When KTlS2 (P-6m2, no. 187) is calculated with r²SCAN, the theoretical band-gap energy is 1.59 eV.

We ran r²SCAN on ordered Mg0.75Cd0.125Zn0.125Se (P4/mmm, no. 123) (remark: doubtful: the gap is so narrow that the bands may be crossed or inverted) and found that its theoretical band-gap energy is 0.06 eV.

We ran OFR2 on NaPVO4 (I-4, no. 82) and found that its density of states within about 0.2 eV of the Fermi energy is 0.719 states/eV per atom, its spin polarization around the Fermi energy is 100 % and its maximum atom-resolved spin moment is 2.560 Bohr magnetons.

We ran PBEsol on W2SiP (P4mm, no. 99) (remark: without LO-TO splitting) and found that its ω_max(Γ) is 379 1/cm.